Computed values

Compound & System & Method & Remark & E$_{sol}$ (monoclinic TaON consumed, monoclinic ZrO$_{2}$ released) [eV per Ta] & Change in E$_{vac}$(dopant side) − E$_{vac}$(far side) due to doping [eV] \\
\hline
a free-standing (001) film of 6 cation layers cut from monoclinic (P21/c) ZrO2 & 2×1 cell, bare, doped with 1 Ta for Zr and 1 N for O per 54 Å² cell, dopants in the second cation layer & r2SCAN+rVV10 & not checked against measurements & 0.368 & 0.27 \\